DFT results

one adsorbed Zn atom on an Ag(100) substrate | transition-state theory on RPBE with r2SCAN+rVV10's prefactor (remark: the same calculation in r2SCAN+rVV10 missed its lab check on barriers; the prefactor is assumed, and may be tenfold off) | exchange rate per path with a surface atom at 25 °C 1.6e+07 s⁻¹ | exchange rate per path with a surface atom at 100 °C 2e+08 s⁻¹ | exchange rate per path with a surface atom at 250 °C 3.5e+09 s⁻¹ | exchange rate per path with a surface atom at 400 °C 1.7e+10 s⁻¹